{"compound": "hydroxylated (0001) surface of α-Al2O3 with a bridging OH density of 15.3 nm⁻²", "system": "C atom (in C13H17HfO; bonded to H, 2 C and Hf; C-C 1.45 to 1.46 Å, C-Hf 2.49 Å) of the adsorbed product of the step O-H* + Hf(MeCp)2Me(OMe) → O-Hf(MeCp)2(OMe)* + CH4, coverage 0.73 per nm²", "method": "HSE06 ΔSCF on r2SCAN+rVV10 geometries", "remark": "its lab check passed, but had no case like this; the product may have lower forms", "C 1s core-electron binding energy (CEBE) from the adsorbate-free substrate's vacuum level on a scale anchored to one measured line [eV]": 286.99}
{"compound": "gaseous YC15H21O, the monomer of Y2(C5H4Me)4(OiPr)2", "system": "from the crystal with space group P21/c, 2 formula units per primitive cell", "method": "rev-vdW-DF2", "molecular dipole moment [D]": 0.49}
{"compound": "gas-phase dissociative electron attachment e⁻ + InMe(SMe) → In(SMe) + CH3⁻", "method": "PBE0-D3(BJ)//ωB97X-D3(BJ)", "remark": "not checked against measurements", "thermochemical onset at 0 K [eV]": 0.98}
{"compound": "the reaction Al(CH3CH(CH2)CH3)3* + TiF4* → Al(CH3CH(CH2)CH3)3F* + TiF3* on Al-terminated γ-TiAl(110)", "method": "optB88-vdW//rev-vdW-DF2", "remark": "the same calculation in rev-vdW-DF2 missed its lab check; a lower path, on which other bonds change too, may exist; a much lower path may exist; further bonds break past the saddle", "activation barrier from reactants adsorbed at infinite separation [eV]": 2.07}
{"compound": "Ru(CO)3_ads on ruthenium (10-15)", "method": "optB88-vdW//rev-vdW-DF2", "remark": "the same calculation in rev-vdW-DF2 missed its lab check", "reaction energy to form it from solid ruthenium and gaseous CH4, H2O and H2 [eV]": 2.56}
{"compound": "Si–Si scission by aqueous N(CH3)4⁺/OH⁻ in Si(SiH3)(OH)2-SiH3 (Si cluster model)", "system": "3 further explicit waters, etchant at 1 mol/L, its parts already together, associative path", "method": "ωB97M-V/SMD//B3LYP-D4", "remark": "this method missed its lab check", "ΔG of the reactant complex vs. separated reactants (25 °C) [kJ mol⁻¹]": -26.3, "free energy of the Si–O bond-forming transition state TS1 relative to the isolated reactants at 25 °C [kJ mol⁻¹]": 26.5, "G(first intermediate, adduct) − G(separated reactants) at 25 °C [kJ mol⁻¹]": 4.5, "Gibbs energy of the 2nd intermediate with respect to the infinitely separated reactants at 25 °C (bond ruptured, new group attached to the centre) [kJ mol⁻¹]": -28.0, "ΔG(TS3, H transfer) vs. separated reactants at 25 °C [kJ mol⁻¹]": -25.5, "free energy of the product complex with respect to the isolated reactants at 25 °C [kJ mol⁻¹]": -131.9}
{"compound": "gas-phase ion-pair formation e⁻ + Sn(NHMe)(NEtMe) → Sn(NEtMe)⁻ + NHMe⁺ (rearranged) + e⁻", "method": "ωB97M-V//ωB97X-D3(BJ)", "remark": "not checked against measurements", "thermochemical onset at 0 K [eV]": 8.19}
{"compound": "a-Si3N4 with 4.3 NH2/nm² and 4.3 NH/nm²", "system": "HfCl4 adsorbed on a full inhibitor layer of CF3COOH (bound by CF3COOH + NH2* → C2O2F3* + NH3; 3.4 per nm²), 1.16 nm² cell, gas at 10 Pa", "method": "transition-state theory on HSE06-D3(BJ)//r2SCAN+rVV10", "remark": "not checked against measurements; one patch of a glass that a learned potential made; the slab has a lower form; with estimated vibrations", "log10 of the fractional coverage of physisorbed or chemisorbed intact molecules in equilibrium with the gas at 250 °C, not counting reactions": -4.8}